According to DFT (r2SCAN), NiSnSe (nickel tin selenide) [Pca21] (remark: metallic, and in good metals electrons carry most of the heat) has a Pugh ratio (K/G) of 1.74, a vl of 4.78 km s⁻¹, a S-wave velocity VS of 2.73 km s⁻¹, an average sound speed v_avg of 3.03 km s⁻¹, a Debye temperature θD of 341 K and a κL,min of 0.81 W/(m·K).

According to r2SCAN+rVV10, MgCd4Te5 (magnesium cadmium telluride) [R3m] has a Pugh ratio (K/G) of 3.08, a vl of 3.33 km s⁻¹, a S-wave velocity VS of 1.58 km s⁻¹, an average sound speed v_avg of 1.78 km s⁻¹, a Debye temperature θD of 163 K and a κL,min of 0.34 W/(m·K).

At the DFT (r2SCAN) level, the Sc-Mg-Zn compound Sc4MgZn [P4/mmm] (remark: metallic, and in good metals electrons carry most of the heat) shows a Pugh ratio (K/G) of 1.61, a vl of 5.68 km s⁻¹, a S-wave velocity VS of 3.31 km s⁻¹, an average sound speed v_avg of 3.67 km s⁻¹, a Debye temperature θD of 387 K and a κL,min of 0.86 W/(m·K).

At the DFT (r2SCAN) level, promethia [Ia-3] shows a Pugh ratio (K/G) of 2.49, a vl of 5.61 km s⁻¹, a S-wave velocity VS of 2.87 km s⁻¹, an average sound speed v_avg of 3.21 km s⁻¹, a Debye temperature θD of 374 K and a κL,min of 0.96 W/(m·K).

According to r2SCAN+U, CrTiO3 (chromium titanium oxide) [P1] has a Pugh ratio (K/G) of 2.22, a vl of 8.47 km s⁻¹, a S-wave velocity VS of 4.49 km s⁻¹, an average sound speed v_avg of 5.02 km s⁻¹, a Debye temperature θD of 688 K and a κL,min of 2.1 W/(m·K).

According to DFT (r2SCAN), Ca5Au2Ge (calcium gold germanide) [I4/mcm] (remark: metallic, and in good metals electrons carry most of the heat) has a Pugh ratio (K/G) of 2.09, a vl of 3.67 km s⁻¹, a S-wave velocity VS of 1.99 km s⁻¹, an average sound speed v_avg of 2.22 km s⁻¹, a Debye temperature θD of 218 K and a κL,min of 0.46 W/(m·K).

At the DFT (r2SCAN) level, ZrZn4 [Fm-3m] (remark: metallic, and in good metals electrons carry most of the heat) shows a Pugh ratio (K/G) of 1.72, a vl of 4.87 km s⁻¹, a S-wave velocity VS of 2.79 km s⁻¹, an average sound speed v_avg of 3.10 km s⁻¹, a Debye temperature θD of 369 K and a κL,min of 0.93 W/(m·K).

At the r2SCAN+rVV10 level, AsCa2OSbSr2 [I4mm] shows a Pugh ratio (K/G) of 1.38, a vl of 4.96 km s⁻¹, a S-wave velocity VS of 3.01 km s⁻¹, an average sound speed v_avg of 3.33 km s⁻¹, a Debye temperature θD of 335 K and a κL,min of 0.70 W/(m·K).

At the DFT (r2SCAN) level, Fe4SnSb12 (iron tin antimonide) [Im-3] (remark: metallic, and in good metals electrons carry most of the heat) shows a Pugh ratio (K/G) of 1.48, a vl of 4.23 km s⁻¹, a S-wave velocity VS of 2.52 km s⁻¹, an average sound speed v_avg of 2.79 km s⁻¹, a Debye temperature θD of 291 K and a κL,min of 0.63 W/(m·K).

At the DFT (r2SCAN) level, Pr2Zn5Sn [Cmcm] (remark: metallic, and in good metals electrons carry most of the heat) shows a Pugh ratio (K/G) of 1.57, a vl of 4.39 km s⁻¹, a S-wave velocity VS of 2.58 km s⁻¹, an average sound speed v_avg of 2.86 km s⁻¹, a Debye temperature θD of 309 K and a κL,min of 0.70 W/(m·K).

According to DFT (r2SCAN), Ca5In2N4 (calcium indium nitride) [Cmce] (remark: metallic, and in good metals electrons carry most of the heat) has a Pugh ratio (K/G) of 1.49, a vl of 5.92 km s⁻¹, a S-wave velocity VS of 3.52 km s⁻¹, an average sound speed v_avg of 3.90 km s⁻¹, a Debye temperature θD of 436 K and a κL,min of 1.0 W/(m·K).

According to r2SCAN+rVV10, As2LaSb [Cm] (remark: metallic, and in good metals electrons carry most of the heat) has a Pugh ratio (K/G) of 1.67, a vl of 4.14 km s⁻¹, a S-wave velocity VS of 2.39 km s⁻¹, an average sound speed v_avg of 2.65 km s⁻¹, a Debye temperature θD of 266 K and a κL,min of 0.56 W/(m·K).

According to DFT (r2SCAN), potassium amidosulfate [Pbcm] has a Pugh ratio (K/G) of 2.05, a vl of 4.35 km s⁻¹, a S-wave velocity VS of 2.36 km s⁻¹, an average sound speed v_avg of 2.64 km s⁻¹, a Debye temperature θD of 338 K and a κL,min of 0.93 W/(m·K).

At the r2SCAN+U level, Ca2CoWO6 (calcium cobalt tungsten oxide) [C2/m] shows a Pugh ratio (K/G) of 2.37, a vl of 6.37 km s⁻¹, a S-wave velocity VS of 3.31 km s⁻¹, an average sound speed v_avg of 3.71 km s⁻¹, a Debye temperature θD of 485 K and a κL,min of 1.4 W/(m·K).

According to r2SCAN+rVV10, Sr2AgN (strontium silver nitride) [R-3m] has a Pugh ratio (K/G) of 1.84, a vl of 3.79 km s⁻¹, a S-wave velocity VS of 2.13 km s⁻¹, an average sound speed v_avg of 2.37 km s⁻¹, a Debye temperature θD of 243 K and a κL,min of 0.53 W/(m·K).

At the r2SCAN+rVV10 level, Hf2ZrS6 (hafnium zirconium sulfide) [C2/m] shows a Pugh ratio (K/G) of 1.80, a vl of 3.54 km s⁻¹, a S-wave velocity VS of 2.00 km s⁻¹, an average sound speed v_avg of 2.22 km s⁻¹, a Debye temperature θD of 232 K and a κL,min of 0.52 W/(m·K).

According to r2SCAN+rVV10, AgMg2AlTe4 [I-42m] has a Pugh ratio (K/G) of 2.99, a vl of 3.72 km s⁻¹, a S-wave velocity VS of 1.79 km s⁻¹, an average sound speed v_avg of 2.01 km s⁻¹, a Debye temperature θD of 189 K and a κL,min of 0.40 W/(m·K).

At the DFT (r2SCAN) level, Sc2NiPdC (scandium nickel palladium carbide) [P4/mmm] (remark: metallic, and in good metals electrons carry most of the heat) shows a Pugh ratio (K/G) of 2.08, a vl of 6.22 km s⁻¹, a S-wave velocity VS of 3.37 km s⁻¹, an average sound speed v_avg of 3.76 km s⁻¹, a Debye temperature θD of 454 K and a κL,min of 1.2 W/(m·K).

At the DFT (r2SCAN) level, Mg5Rh4Ga2 [P-1] (remark: metallic, and in good metals electrons carry most of the heat) shows a Pugh ratio (K/G) of 2.46, a vl of 5.13 km s⁻¹, a S-wave velocity VS of 2.64 km s⁻¹, an average sound speed v_avg of 2.95 km s⁻¹, a Debye temperature θD of 348 K and a κL,min of 0.91 W/(m·K).

At the DFT (r2SCAN) level, CaO4SiZn [Cmcm] shows a Pugh ratio (K/G) of 2.63, a vl of 7.09 km s⁻¹, a S-wave velocity VS of 3.56 km s⁻¹, an average sound speed v_avg of 4.00 km s⁻¹, a Debye temperature θD of 519 K and a κL,min of 1.5 W/(m·K).

At the DFT (r2SCAN) level, SSeY2 [R3m] (remark: metallic, and in good metals electrons carry most of the heat) shows a Pugh ratio (K/G) of 1.64, a vl of 5.52 km s⁻¹, a S-wave velocity VS of 3.20 km s⁻¹, an average sound speed v_avg of 3.55 km s⁻¹, a Debye temperature θD of 373 K and a κL,min of 0.83 W/(m·K).

At the DFT (r2SCAN) level, the Sr-Mg-In compound SrMg4In15 [P4/mmm] (remark: metallic, and in good metals electrons carry most of the heat) shows a Pugh ratio (K/G) of 3.57, a vl of 3.08 km s⁻¹, a S-wave velocity VS of 1.39 km s⁻¹, an average sound speed v_avg of 1.57 km s⁻¹, a Debye temperature θD of 160 K and a κL,min of 0.38 W/(m·K).

According to r2SCAN+U, As2BaNi2O8 [R-3] has a Pugh ratio (K/G) of 1.54, a vl of 4.97 km s⁻¹, a S-wave velocity VS of 2.94 km s⁻¹, an average sound speed v_avg of 3.25 km s⁻¹, a Debye temperature θD of 412 K and a κL,min of 1.1 W/(m·K).

According to r2SCAN+rVV10, B2O16PtS4 [P-1] has a Pugh ratio (K/G) of 1.54, a vl of 3.87 km s⁻¹, a S-wave velocity VS of 2.28 km s⁻¹, an average sound speed v_avg of 2.53 km s⁻¹, a Debye temperature θD of 326 K and a κL,min of 0.88 W/(m·K).